{"formula": "Y4N2BrCl5", "sg": "Cm", "xc": "HSE06", "computed E_g [eV]": 3.1}
{"formula": "ordered Mg0.25Cd0.75Te", "sg": "Amm2, No. 38", "case": "Zn incorporated on the Cd sublattice (ZnCd) (site 1 of 2), site fraction 1/12", "xc": "r2SCAN", "computed largest energy gap near the Fermi level [eV]": 1.530, "computed energy gap between occupied and unoccupied states [eV]": 1.530}
{"formula": "Pt9InSn2", "sg": "P4/mmm, No. 123", "case": "neutral Sn vacancy (VSn), supercell size: 24 atoms, reference: pure elements", "xc": "r2SCAN+D3(BJ)-ATM", "formation energy E_f [eV]": 3.0}
{"formula": "TiTaCo2Al4", "sg": "Pmm2", "case": "neutral Ti vacancy, 32-atom cell", "xc": "optB86b-vdW", "near-Fermi-level density of states (DOS, window half-width ≈ 0.4 eV) [states/eV per atom]": 0.620}
{"formula": "PtCuAl", "sg": "F-43m, No. 216", "case": "(110)-oriented surface, 8.2 Å thick film", "xc": "r2SCAN", "avg. NN distance r_NN [Å]": 2.461, "slab thickness between the outermost nuclei [Å]": 6.176, "minimum nearest-neighbour distance [Å]": 2.441}
{"formula": "Sc2InSe", "sg": "R-3m, No. 166", "case": "(11-20)-oriented surface, 5.4 Å thick film", "xc": "r2SCAN", "work function Φ [eV]": 3.3}
{"formula": "half-Heusler TaIrGe", "xc": "LDA", "direction-averaged hole mass m_h (harmonic mean) [m0]": 0.605}
{"formula": "MnFe5Ni4", "sg": "P4mm, No. 99", "xc": "HSE06", "remark": "doubtful: differences from other cells or methods may come from unequal k-meshes, smearings or other settings", "near-Fermi-level density of states (DOS, window half-width ≈ 0.2 eV) [states/eV per atom]": 0.407, "spin polarisation near the Fermi level [%]": -51.99}